[r2SCAN, of the electrons alone, at long wavelengths] RbNbS₂ (P6₃/mmc, No. 194): birefringence = 1.184
[LDA, for one domain at 0 K] potassium tetratungstate (P6, No. 168): magnitude of the longitudinal piezoelectric coefficient d33 along c = 48.7 pC/N
[r2SCAN with spin-orbit coupling] Cs₂HgO₂ (I4/mmm, No. 139): spin splitting at the bottom of the conduction band with the r2SCAN meta-GGA = 0.000 meV, VBM spin splitting (r2SCAN) = 0.000 meV, r²SCAN linear spin-splitting constant α_CBM = 0.00 eV Å, coefficient of the k-linear term in the valence-band-edge spin splitting calculated with r2SCAN = 0.00 eV Å, valley splitting energy at the top of the valence band with the r2SCAN meta-GGA = 0.000 meV
[r2SCAN+rVV10] La₂GeSe (P4/mmm, No. 123): E_f = -1.69 eV per atom
[DFT-PBEsol] RbAuZn₂ (R3̄m, No. 166): electrical resistivity at 300 K = 16.0 μΩ cm
[r2SCAN+rVV10] Na₂GaAlSi₂ (P6̄m2, No. 187): total magnetic moment per atom = 0.00 μB/atom
[PET-OMATPES, in a cluster expansion on structures that the potential relaxed and DFT didn't] Ni2Zn3 (P4/m): ordering energy from an MLIP-based cluster expansion = 79 meV/atom
[DFT-r2SCAN] RbPt₄Si₄ (I4/m, No. 87): hyperbolic bandwidth = 0.00 eV, CIELAB chroma = 6, CIE 1976 lightness (L*) = 69, a* = 1, colour coordinate b* = -6, minimum principal-axis plasma energy ħω_p,min = 2.98 eV
[DFT-r2SCAN] CaRh3B2 (P6/mmm): D_calc = 7.88 g/cm^3, formation energy with respect to competing phases = -9 meV/atom, atomization energy per atom = 5.80 eV per atom, density of states at the Fermi level = 0.18 per eV per atom
[vdW-DF3-opt2] RbPdP (P4/nmm, No. 129): D_calc = 4.10 g/cm^3, formation energy with respect to competing phases = 96 meV/atom, density of states at the Fermi level = 0.79 per eV per atom
[r2SCAN+rVV10] Gd2SnO2Cl4 (P-3m1): D_calc = 4.93 g/cm^3, formation energy with respect to competing phases = 81 meV/atom, atomization energy per atom = 5.19 eV per atom
[r2SCAN+rVV10 with independent particles and HSE06's gap, where absorption reaches 1 per μm] KAuS (Cmcm) (remark: by direct transitions alone, 0.48 eV above the indirect gap): photon energy at which the absorption coefficient reaches 1 μm⁻¹ = 3.46 eV
[DFT-HSE06] lead iodide (P6̄2m, No. 189): calculated band gap Eg = 2.03 eV; vs experimental value: PbI2 (P-3m1): band gap 2.3 eV
[DFT (LDA)] Cs₂BaMgCl₆ (Fm3̄m, No. 225): absorption length at 30.4 nm (TDDFT) = 147.8 nm, absorption length at 58.4 nm (TDDFT) = 13.9 nm, TDDFT reflectance at 30.4 nm = 0.35 %, TDDFT reflectance at 58.4 nm = 5.7 %, optical penetration depth at 30.4 nm divided by that at 58.4 nm = 10.6
[DFT-r2SCAN] MgAu2 (I4/mmm): total magnetic moment per atom = 0.00 μB/atom
[Boltzmann equation in r2SCAN+U] manganese tetrafluoride (Pna2₁, No. 33), temperature: 300 (remark: without scattering by spins): average lattice thermal conductivity at 300 K (r2SCAN+U) = 0.45 W/mK, smallest principal value of the lattice thermal conductivity tensor at 300 K from the Boltzmann transport equation with r²SCAN+U = 0.37 W/mK
[DFT-r2SCAN] MgB₈O₆ (C2/m, No. 12): D_calc = 2.67 g/cm^3, formation energy with respect to competing phases = 241 meV/atom, atomization energy per atom = 6.22 eV per atom
[DFT-HSE06] barium imide (R3m, No. 160): calculated band gap Eg = 2.47 eV
[r2SCAN+rVV10] ScTi₂B₂O₂ (R3̄m, No. 166): E_f = -2.15 eV per atom
[DFT-r2SCAN] K₂ZrMoN₄ (I4̄, No. 82): electron band mass = 0.90 m_0
[DFT-r2SCAN] CaSi2 (Cmmm): total magnetic moment per atom = 0.00 μB/atom
[isotropic Eliashberg theory in PBEsol] Li₃In₂ (R3̄m, No. 166): isotropic Eliashberg Tc = 0.0 K
[r2SCAN+rVV10] copper(I) tetrabromoaluminate (P4̄2c, No. 112): principal component of the electric field gradient at the bromine nucleus = 25.57 10²¹ V/m², field-gradient asymmetry (Vxx − Vyy)/Vzz at the Br nucleus = 0.81, ⁷⁹Br NQR frequency = 105.5 MHz, ⁷⁹Br NQCC = 190.9 MHz
[G0W0 with spin-orbit coupling] CaZn₂P₂ (P3̄m1, No. 164): calculated band gap Eg = 1.74 eV